DFT results

We ran DFT-HSE06 on a neutral Rh-on-W antisite (site 3 of 3) in W3Rh5 in Amm2 (32-atom cell) and found that its N(E) within ~0.4 eV of E_F is 0.562 states/eV per atom.

We ran DFT-PBEsol on a (10-10) slab of RhPdAs (about 11 Å thick (on the ordered crystal's own axes), with Cu for the outermost Pd) and found that its N(E) within ~0.2 eV of E_F is 0.437 states/eV per atom.

We ran DFT (LDA) on the (100) surface of Zn3SSeTe in #44 (8.1 Å film) (remark: doubtful: it includes the strain energy of another functional's geometry) and found that its surface energy per unit area is 0.54 J/m^2.

We ran DFT-r2SCAN on Sn6SiGe3 in #44 and found that its average volume per atom is 29.5 Å^3/atom.